Relaxed structures from a DFT study of these cases:
- bulk wurtzite Al0.67Sc0.33N; ordered alloy with zigzag chains of the rarer cation, stress-free
- bulk rock-salt TiN; stress-free
- a shorted capacitor of wurtzite Al0.67Sc0.33N (0001) between Ti-ended TiN(111) electrodes; 8 cation planes thick, ordered alloy with zigzag chains of the rarer cation, rock-salt TiN strained to fit the film, abrupt single-domain model

They can include metastable forms, forms that only their symmetry keeps from distorting, and reference structures, such as a clean host or a free molecule. Many lattices were held, and may come from another functional. Learned potentials proposed many of the starting structures, and made any amorphous part.

A periodic stack of film and electrode (17 Al, 36 N, 7 Sc and 16 Ti atoms), relaxed in r2SCAN+rVV10 with its third lattice vector free:
76
Lattice="5.6364 0 0 -2.8182 4.9051 0 -0.7309 -1.6565 29.9604" pbc="T T T"
N 3.003 1.918 1.754
N 0.186 3.143 1.758
N -0.098 0.077 2.076
Sc 2.025 0.078 2.255
Al -0.886 1.769 2.448
Al 1.933 3.291 2.45
N -0.968 1.877 4.304
N 1.85 3.182 4.305
N 2.114 0.077 4.414
Sc 0.022 0.077 4.78
Al 2.894 1.743 4.917
Al 0.075 3.315 4.917
N 2.96 1.845 6.788
N 0.142 3.213 6.787
N -0.074 0.077 6.936
Sc 1.996 0.076 7.358
Al -0.888 1.751 7.389
Al 1.93 3.308 7.388
N -0.965 1.853 9.263
N 1.853 3.206 9.263
N 2.077 0.076 9.504
Sc -0.024 0.077 9.847
Al 2.898 1.774 9.897
Al 0.08 3.285 9.898
N 2.985 1.883 11.767
N 0.168 3.176 11.767
N -0.1 0.078 11.984
Sc 2.022 0.076 12.244
Al -0.891 1.768 12.419
Al 1.929 3.293 12.419
N 2.12 0.073 14.326
N -0.962 1.874 14.304
N 1.863 3.186 14.304
Sc 0.054 0.083 14.751
Al 2.882 1.709 14.889
Al 0.074 3.343 14.889
N 2.882 1.711 16.798
N 0.078 3.347 16.798
N 0.054 0.102 16.867
Al 1.948 0.055 17.357
Al -0.895 1.754 17.369
Al 1.973 3.341 17.376
Ti -0.31 0.807 19.935
Ti 2.506 0.903 19.979
Ti -1.75 3.307 19.963
Ti 1.023 3.308 19.997
N 1.064 1.671 21.142
N -0.353 -0.796 21.154
N 2.46 -0.753 21.158
N -1.72 1.677 21.153
Ti 1.061 0.046 22.392
Ti 3.886 0.045 22.392
Ti -0.339 2.497 22.393
Ti 2.477 2.492 22.398
N -0.344 0.863 23.692
N 2.472 0.859 23.697
N -1.753 3.315 23.681
N 1.067 3.314 23.696
Ti -0.34 -0.778 24.983
Ti 2.465 -0.785 24.982
Ti -1.752 1.685 24.981
Ti 1.058 1.674 24.979
N 1.08 0.037 26.232
N 3.872 0.043 26.19
N -0.359 2.484 26.226
N 2.471 2.526 26.206
Ti -0.355 0.835 27.397
Ti 2.485 0.925 27.401
Ti 1.05 3.318 27.387
Ti -1.745 3.313 27.469
N 3.861 0.205 29.049
N 1.037 1.535 29.025
N 1.293 -1.582 29.673
Sc 4.862 -1.581 29.887
Al 2.111 0.081 29.87
Al -0.714 1.656 29.875

A periodic stack of film and electrode (17 Al, 36 N, 7 Sc and 16 Ti atoms), relaxed in r2SCAN+rVV10 with its third lattice vector free:
76
Lattice="5.6364 0 0 -2.8182 4.9051 0 -2.8019 0.0034 29.8784" pbc="T T T"
Al 5.584 0.002 0.052
N 2.913 1.822 1.786
N 0.095 3.083 1.799
N 2.596 4.905 1.936
Sc 1.915 0.001 2.249
Al -0.971 1.676 2.429
Al 1.851 3.226 2.429
N -1.032 1.773 4.293
N 1.788 3.128 4.293
N -0.808 4.904 4.421
Sc -2.881 4.904 4.847
Al 2.818 1.67 4.901
Al 0 3.232 4.899
N 2.892 1.774 6.777
N 0.074 3.127 6.775
N -2.97 4.903 6.969
Sc -0.883 4.903 7.346
Al -0.964 1.681 7.402
Al 1.854 3.22 7.402
N -1.041 1.779 9.276
N 1.777 3.122 9.276
N -0.81 4.903 9.468
Sc -2.899 4.903 9.84
Al 2.817 1.68 9.904
Al -0.001 3.221 9.904
N 2.891 1.778 11.773
N 0.073 3.122 11.773
N -2.976 4.903 11.978
Sc -0.88 4.903 12.343
Al -0.97 1.686 12.404
Al 1.848 3.214 12.405
N -1.052 1.794 14.272
N 1.766 3.107 14.273
N -0.796 4.903 14.481
Sc -2.907 4.903 14.793
Al 2.818 1.685 14.918
Al -0.001 3.216 14.919
N 2.891 1.805 16.798
N 0.071 3.097 16.8
N -3.038 4.905 16.875
Al -0.968 1.65 17.411
Al 1.852 3.252 17.408
Sc -0.933 4.905 17.359
Ti -3.696 4.897 19.924
Ti -2.343 2.43 19.968
Ti 0.49 2.473 19.97
Ti -0.907 4.903 20.134
N -2.296 0.815 21.195
N 0.487 0.83 21.193
N -3.731 3.273 21.187
N -0.922 3.251 21.202
Ti -0.911 1.633 22.43
Ti 1.908 1.643 22.442
Ti -2.33 4.088 22.437
Ti 0.506 4.085 22.436
N -2.323 2.454 23.736
N 0.495 2.452 23.736
N -3.733 4.905 23.726
N -0.913 4.905 23.73
Ti -2.318 0.813 25.026
Ti 0.486 0.811 25.023
Ti -3.737 3.279 25.028
Ti -0.916 3.272 25.01
N 1.905 1.635 26.231
N -0.896 1.63 26.25
N -2.342 4.075 26.261
N 0.487 4.112 26.27
Ti -2.307 2.427 27.434
Ti 0.508 2.462 27.421
Ti -0.947 4.907 27.439
Ti -0.92 0.006 27.523
N 1.911 1.612 29.137
N -0.927 3.315 29.12
N -3.792 4.9 29.698
Al -0.007 1.642 29.821
Al -2.833 3.256 29.839
